WS₂ doped to 10^19.5 cm⁻³ with niobium, grown at 1000 °C in 10^−3.5 bar of hydrogen with the anion chemical potential a fraction 0.75 of the way from the anion-poor to the anion-rich limit, and subsequently annealed at 425 °C; VASP (PBEsol) (remark: hydrogen from H2 or its compound with the anion, whichever gives it the lower chemical potential; in holes, at the solubility limit); doping limit in cm⁻³ (log10): 20.84
SnSe doped to 10^19.03 cm⁻³ with sodium, grown at 300 °C in 10^−2 bar of hydrogen with the anion chemical potential a fraction 1 of the way from the anion-poor to the anion-rich limit, and subsequently annealed at 250 °C; our DFT code (r2SCAN) (remark: in holes, at the solubility limit); doping limit in cm⁻³ (log10): 19.93
GaAs with 10^18.5 zinc dopant atoms per cubic centimetre, synthesized at 850 °C with the anion share set to 0; HSE (33% exact exchange) defect and phase energies in mass action (remark: in holes, at the solubility limit); doping limit in cm⁻³ (log10): 19.19
4H-SiC co-doped with Al (10^19.5 cm⁻³) and N (10^19 cm⁻³) and grown at 2200 °C with an anion share of 0.7; VASP (PBEsol with hybrid band edges) (remark: in holes, at the solubility limit); doping limit in cm⁻³ (log10): 17.46
MoTe₂ with 10^18.5 niobium dopant atoms per cubic centimetre, synthesized at 650 °C with the anion share set to 0.3; VASP (PBEsol) (remark: in holes, at the solubility limit); doping limit in cm⁻³ (log10): 21.05
CdTe with 10^18 arsenic dopant atoms per cubic centimetre, synthesized at 420 °C with the anion share set to 0.2; our DFT code (r2SCAN) (remark: in holes, at the solubility limit); doping limit in cm⁻³ (log10): 18.69
MoS₂ with 10^20.7 niobium dopant atoms per cubic centimetre, synthesized at 700 °C with the anion share set to 0.7; VASP (PBEsol with hybrid band edges) (remark: in holes, at the solubility limit); doping limit in cm⁻³ (log10): 19.44
4H-SiC, doped with 10^17 cm⁻³ In, grown at 1700 °C with anion share 1; VASP (PBEsol) (remark: in holes, at the solubility limit); doping limit in cm⁻³ (log10): 13.95
SnS doped to 10^18.32 cm⁻³ with lithium, grown at 350 °C in 10^−2 bar of hydrogen with the anion chemical potential a fraction 1 of the way from the anion-poor to the anion-rich limit, and subsequently annealed at 250 °C; HSE (33% exact exchange) defect energies in mass action (remark: hydrogen from H2 or its compound with the anion, whichever gives it the lower chemical potential; in holes, at the solubility limit); doping limit in cm⁻³ (log10): 19.50
GaSb with 10^18.5 zinc dopant atoms per cubic centimetre, synthesized at 520 °C with the anion share set to 0.5; our DFT code (r2SCAN) (remark: in holes, at the solubility limit); doping limit in cm⁻³ (log10): 20.61
ZnTe with 10^18.8 phosphorus dopant atoms per cubic centimetre, synthesized at 1000 °C with the anion share set to 0.3; VASP (PBEsol with hybrid band edges) (remark: in holes, at the solubility limit); doping limit in cm⁻³ (log10): 19.30
BAs, doped with 10^19 cm⁻³ Be, grown at 880 °C with anion share 1; VASP (PBEsol with hybrid band edges) (remark: in holes, at the solubility limit); doping limit in cm⁻³ (log10): 19.17